Q: What does r²SCAN+U give for NaLi2NiCO7P (P21, No. 4)?
A: The energy of formation is -2.1 eV per atom.